{"compound": "Al3 Mo1", "space_group": "Immm", "method": "r²SCAN", "reflectance (λ = 450 nm) [%]": 52, "reflectance (λ = 550 nm) [%]": 52, "reflectance (λ = 633 nm) [%]": 49, "reflectance (λ = 650 nm) [%]": 48}
{"compound": "Ca3 Cu2 Mn2 Sb4", "space_group": "P-3m1", "method": "r²SCAN", "mean atomic volume [Å3/atom]": 24.7}
{"compound": "Br6 Li1 Pu1", "space_group": "C2/m", "method": "r2SCAN+rVV10", "mean atomic volume [Å3/atom]": 30.5}
{"compound": "La3RhIn2Al3", "space_group": "P-62m", "method": "r²SCAN", "La 5d partial density of states at the Fermi level per eV per La atom": 0.67, "La 4f partial density of states at the Fermi level per eV per La atom": 0.059, "Rh 4d partial density of states at the Fermi level per eV per Rh atom": 0.39, "In 5s partial density of states at the Fermi level per eV per In atom": 0.012, "In 5p partial density of states at the Fermi level per eV per In atom": 0.41, "Al 3p partial density of states at the Fermi level per eV per Al atom": 0.48}
{"compound": "HgI2", "space_group": "Cmc21", "expt.": "HgI2 (phase not stated): hole mass = 1.55 m_e (along c, polaron mass, at 5 K or lower, cyclotron resonance), hole mass = 1.03 m_e (single crystal, in the basal plane, 1.2 K, cyclotron resonance)", "method": "r2SCAN+rVV10", "hole mass parallel to the c-axis [m_0]": 1.4, "effective hole mass parallel to b [m_0]": 1.5, "a-axis hole effective mass [m_0]": 1.7}
{"compound": "Ni1 Pt1 Zn3", "space_group": "C2/c", "method": "r²SCAN", "mean atomic volume [Å3/atom]": 13.1}
{"compound": "Cd1 Hf3 O8 Rb2", "space_group": "R3m", "method": "r²SCAN", "in-plane (ab) hole effective mass [m_0]": 1.3, "hole mass parallel to the c-axis [m_0]": 6.6}
{"compound": "Ca3V2O3S4", "space_group": "P63", "method": "r²SCAN", "E_VBM − E_VBM(opposite spin) [eV]": 0.82, "opposite-spin conduction band edge above the CBM [eV]": 0.44}